- low-density a-InGaZnO$_4$ (ρ = 5.24 g/cm³), O vacancy (charge +1; the missing O was bonded to 2 In and 2 Zn; nearest metals In at 1.8 Å, In at 2.1 Å, Zn at 2.2 Å, Zn at 2.3 Å and Ga at 3.4 Å): HSE06 on r2SCAN geometries (remark: not checked against measurements; a learned potential made the glass; this form is never the stable one in HSE06) RMS field spread σ$_B$ of the whole In, Ga and H EPR hyperfine pattern about its center of gravity 350.3 mT, square root of the second central moment of the full EPR spectrum due to In, Ga and H hyperfine interactions without the nucleus contributing most 20.3 mT, fractional spin participation ratio in a supercell of approximately 170 atoms 0.038